Computed values

c-ZrO2 (111) slab in vacuum (Fm-3m, 5 cation layers), H2O uptake: 4 per 45 Å² per face; r2SCAN+rVV10 (remark: not checked against measurements; the film left that phase as it relaxed, and what it became depends on the search); average metal–oxygen bond distance for surface O bonded to 3 cations 2.07 Å; mean QTAIM charge of surface O with 3 nearest-neighbour cations -1.29 e; average metal–oxygen bond distance for surface O bonded to 4 cations 2.25 Å; mean QTAIM charge of surface O with 4 nearest-neighbour cations -1.33 e; mean metal–ligand bond length of surface OH species attached to 1 metal centre 2.12 Å; average Bader charge of surface OH bonded to 1 cation -0.70 e
a free-standing (111) film of 2 cation layers cut from polar orthorhombic (Pca21) Hf0.5Zr0.5O2, polar axis c, Hf and Zr in alternate planes, with 4 H2O taken up on each face per 45 Å² cell; r2SCAN+rVV10 (remark: not checked against measurements); avg. O bond length (O CN = 3, negative polar face) 2.11 Å; average Bader charge of 3-fold cation-coordinated oxygen at the negatively polarized surface -1.32 e; avg. O bond length (O CN = 4, negative polar face) 2.19 Å; average Bader charge of 4-fold cation-coordinated oxygen at the negatively polarized surface -1.34 e; mean bond distance of OH with 1 neighboring cation at the surface with negative polarization charge 2.06 Å; average Bader charge qB of OH attached to 1 cation on the negatively polarised face -0.66 e
vacuum-separated HfO2 (100) slab containing 8 cation planes and constructed from the tetragonal structure (space group P42/nmc), orientation referred to a 3.6 Å × 3.6 Å × 5.2 Å cell, in-plane strain εxx = εyy = +3%, uncovered faces; r2SCAN+rVV10 (remark: not checked against measurements; the film left that phase as it relaxed, and what it became depends on the search); average metal–oxygen bond distance for surface O bonded to 3 cations 2.16 Å; mean QTAIM charge of surface O with 3 nearest-neighbour cations -1.31 e